Calculated properties

Q: What does transition-state theory on r2SCAN+rVV10 give for SiH2I2 adsorbed on dimerized Si(100)-(2×1) surface saturated with one H atom per dimer atom (supercell area 1.18 nm², p_gas = 10 Pa) (remark: not checked against measurements)?
A: The log10 of the equilibrium fractional coverage by the intact molecule, ignoring reactions (250 °C) is -10.3.

Q: What does transition-state theory on r2SCAN+rVV10 give for 1-hexyne adsorbed on methylated a-SiO2 representing SiOCH, with surface densities of 2.8 nm⁻² for Si-CH3 and 1.4 nm⁻² for OH (supercell area 1.45 nm², p_gas = 10 Pa) (remark: not checked against measurements; one patch of a glass that a learned potential made; the slab may have a lower form)?
A: The log10 of the equilibrium fractional coverage by the intact molecule, ignoring reactions (250 °C) is -6.4.